First-principles data

1. Nb7Fe6 (space group R-3m): MEAM (force field) bulk modulus 183 GPa
2. Ba1 Pb4 Se5 (space group Immm): PET-OMat-S (machine-learned potential) lowest zone-centre optic mode frequency (negative when imaginary) -27.12 cm-1
3. Al1 F5 H2 K2 O1 (space group Cmcm), Co-for-Al substitution, sublattice concentration 1/4: DFT-r2SCAN (remark: doubtful) calculated widest DOS gap near the Fermi level EF 2.832 eV
4. Ga1 Hf2 N1 (space group R3m), (11-20)-oriented surface, 4.8 Å thin film: r²SCAN+D3(BJ)-ATM work function φ 3.6 eV
5. lead sesquioxide (Pb2O3) (space group Pnma), (001)-oriented surface, 5.9 Å thin film: DFT-r2SCAN ionization potential 5.6 eV
6. C1 V3 (space group Pmmn): DFT (LDA) (remark: doubtful: it includes the strain energy of another functional's geometry) E_form -0.3 eV atom⁻¹
7. Zr2N2O (space group C2/m), (010) surface, 6.4 Å film: HSE12s calculated band gap 2.3 eV
8. Ga3 In2 Sb5 (space group I-4m2), (100)-oriented surface, 4.4 Å thin film: DFT-PBEsol conduction band minimum below the vacuum level 4.0 eV